Task: estimate the r2SCAN+SOC result for Hf<sub>6</sub>NO [P-31c].
Answer: density of states within about 0.4 eV of the Fermi energy 0.487 states/eV per atom

Task: estimate the PBEsol result for Pt<sub>Ru</sub> in pyrite-type RuO<sub>2</sub> (1 in 8).
Answer: density of states within about 0.4 eV of the Fermi energy 0.488 states/eV per atom

Q: What does rev-vdW-DF2 give for NbTi<sub>2</sub>SnS<sub>8</sub> [C2]?
A: The density of states within about 0.4 eV of the Fermi energy is 0.344 states/eV per atom.

Q: What does HSE06 give for vanadium incorporated on the Ti sublattice (site 3 of 4) in ordered Hf<sub>0.125</sub>Zr<sub>0.375</sub>Ti<sub>0.5</sub>N [R3m] (8.33% V) (remark: doubtful: the cells may differ in a second way, such as a distortion that only some of them made, so their differences needn't come from the stated change)?
A: The density of states within about 0.4 eV of the Fermi energy is 0.267 states/eV per atom.

Task: estimate the AM05 result for Zr<sub>2</sub>NiAl<sub>8</sub> [P4/mmm].
Answer: density of states within about 0.4 eV of the Fermi energy 0.396 states/eV per atom

Task: estimate the r2SCAN+SOC result for a neutral Ti interstitial in Ba2TiNbO6 [Fm-3m] (40-atom cell).
Answer: density of states within about 0.4 eV of the Fermi energy 0.239 states/eV per atom

Q: What does r2SCAN+SOC give for Ga substituting for Rh in Ti2Rh [I4/mmm] (1 in 9)?
A: The density of states within about 0.4 eV of the Fermi energy is 0.593 states/eV per atom.

Task: estimate the HSE06 result for N substituting for Cl (site 2 of 4) in Sc5CCl8 [C2/m] (1 in 16).
Answer: density of states within about 0.4 eV of the Fermi energy 0.208 states/eV per atom

Q: What does r2SCAN-L give for SrNiGe<sub>3</sub> [I4mm]?
A: The density of states within about 0.4 eV of the Fermi energy is 0.345 states/eV per atom.

Q: What does r2SCAN+SOC give for MgRhSi<sub>2</sub> [Cmcm]?
A: The density of states within about 0.4 eV of the Fermi energy is 0.252 states/eV per atom.

Task: estimate the LDA result for As<sub>Co</sub> in MnCo<sub>2</sub>Ge [Fm-3m] (6.25% As).
Answer: density of states within about 0.4 eV of the Fermi energy 0.606 states/eV per atom, spin polarization near the Fermi level 5.03 %, total magnetization of the cell 40.2 μB and largest atomic spin magnetic moment 2.994 μB

Q: What does optB86b-vdW give for Mg<sub>Zn</sub> in V<sub>7</sub>Zn [R-3m] (1 in 4)?
A: The density of states within about 0.4 eV of the Fermi energy is 1.257 states/eV per atom.

Q: What does HISS give for a neutral Sn vacancy in Y10Sn3As3 [P-62m] (32-atom cell)?
A: The density of states within about 0.4 eV of the Fermi energy is 0.589 states/eV per atom.

Q: What does r2SCAN+SOC give for Sr<sub>4</sub>SnP [P4/mmm]?
A: The density of states within about 0.4 eV of the Fermi energy is 0.376 states/eV per atom.

Task: estimate the PBEsol result for Hf<sub>Mn</sub><sup>0</sup> in Hf<sub>2</sub>Mn<sub>3</sub>Ga [R-3m] (24-atom cell).
Answer: density of states within about 0.4 eV of the Fermi energy 0.959 states/eV per atom

Q: What does vdW-DF2 give for In<sub>Tl</sub> in LiTl<sub>2</sub>TiCl<sub>6</sub> [R-3] (1 in 8)?
A: The density of states within about 0.4 eV of the Fermi energy is 0.404 states/eV per atom, the spin polarization near the Fermi level is 99.34 %, the total magnetization of the cell is 4 μB and the largest atomic spin magnetic moment is 0.956 μB.

Task: estimate the TM result for Ti2TaMoS8 [Imm2].
Answer: density of states within about 0.4 eV of the Fermi energy 0.426 states/eV per atom

Task: estimate the BEEF-vdW result for ordered Ti<sub>3</sub>Fe<sub>2</sub>Al<sub>0.5</sub>In<sub>0.5</sub> [I4/mmm].
Answer: density of states within about 0.4 eV of the Fermi energy 0.749 states/eV per atom and ΔE<sub>mix</sub> vs. P4/mmm Ti<sub>3</sub>Fe<sub>2</sub>Al and P4/mmm Ti<sub>3</sub>Fe<sub>2</sub>In 13.67 meV/atom

Q: What does PBEsol give for Ga<sub>Zn</sub> in La<sub>6</sub>CoZn<sub>2</sub> [P-62m] (1 in 6)?
A: The density of states within about 0.4 eV of the Fermi energy is 1.168 states/eV per atom.

Q: What does r2SCAN give for Cu<sub>2</sub>Ni<sub>4</sub>Pd [Cm] (remark: doubtful: two programs disagree under PBEsol)?
A: The density of states within about 0.4 eV of the Fermi energy is 0.995 states/eV per atom.

Task: estimate the rev-vdW-DF2 result for Pd substituting for Pt in CaPtGa6 [P4/mmm] (1 in 4).
Answer: density of states within about 0.4 eV of the Fermi energy 0.293 states/eV per atom

Task: estimate the PBEsol result for Zr<sub>i</sub><sup>0</sup> in ScZr<sub>4</sub> [C2/m] (30-atom cell).
Answer: density of states within about 0.4 eV of the Fermi energy 1.278 states/eV per atom

Task: estimate the LDA result for CoCrAs<sub>2</sub> (100) [Pmn2<sub>1</sub>] (5.2 Å film).
Answer: density of states within about 0.4 eV of the Fermi energy 0.999 states/eV per atom, spin polarization near the Fermi level 8.73 % and largest atomic spin magnetic moment 2.829 μB

Q: What does r2SCAN give for Zn substituting for Sn in Ti4C2GeSn [P-6m2] (1 in 4)?
A: The density of states within about 0.4 eV of the Fermi energy is 0.388 states/eV per atom.